With r²SCAN+rVV10, we obtain for Pb(111)/Rh(111) an ideal work of separation (W_sep) of 2.76 J m-2, a shortest distance across the interface of 2.66 angstrom and a contact potential difference Φ(Pb) − Φ(Rh) of -1.54 eV.
With r²SCAN, we obtain for SrGa2Si2O8 [Pnma] a bulk modulus of 73 GPa.
Calculations on the NiSi2/Ga2AsP(001) metal-semiconductor junction with r²SCAN with HSE06 band edges (remark: this method failed a lab check: a barrier's change between two contacts on one III–V crystal; this method failed a lab check: a barrier's change between two nitrides or other such compounds on Si or Ge) yield an n-type Schottky barrier height of 1.36 eV and a p-type Schottky barrier height of 0.450 eV.
With HSE06 with r²SCAN's spin-orbit shift, we obtain for BN on PtTeSe a calculated band gap Eg of PtTeSe of 1.13 eV and a calculated band gap Eg of BN of 5.65 eV.
With r²SCAN+rVV10, we obtain for CaMg2Bi2(01-11)/InGaSb2(001) [zincblende (100)], lattice match 2 an ideal work of separation (W_sep) of 0.704 J m-2, a shortest distance across the interface of 2.84 angstrom and an interface dipole (ID) of 0.589 eV.
Calculations on double perovskite Sr2CdWO6 [P2_1/c, monoclinic] with HSE yield a calculated band-gap energy of 4.7 eV.
With r²SCAN+rVV10, we obtain for Pt3Si(110)/SnSe(100) [Pnma] a shortest distance across the interface of 2.59 angstrom and an interface dipole (ID) of 1.29 eV.
With r²SCAN+rVV10 with HSE06 band edges, we obtain for a Hf2S(0001) contact on ZnP2(001) (remark: this method failed a lab check: a barrier's change between two metals on one substrate) an n-type Schottky barrier height of 0.740 eV and a p-type Schottky barrier height of 1.39 eV.
Calculations on NdScSb [I4/mmm, tetragonal] with r²SCAN (remark: 4f moments left out) yield a magnetization M of 0.0 μ_B/atom.
Calculations on Fm-3m PbSe(100) on Ia-3 AgSbF6(100) with r²SCAN+rVV10 yield an ideal work of separation (W_sep) of 0.660 J m-2, a shortest distance across the interface of 2.47 angstrom and an interface dipole (ID) of -0.699 eV.
Calculations on Immm RbO(001) on Pm-3m BaSnO3(110) with r²SCAN+rVV10 with HSE06 band edges yield a valence band offset Ev(RbO) − Ev(BaSnO3) of 2.40 eV and a conduction band offset Ec(RbO) − Ec(BaSnO3) of 3.31 eV.
Calculations on P-31m Ta2N(10-10) on Pnna GeAsSe(001) with r²SCAN+rVV10 with HSE06 band edges (remark: this method failed a lab check: a barrier's change between two metals on one substrate) yield an n-type Schottky barrier height of 1.18 eV and a p-type Schottky barrier height of 1.10 eV.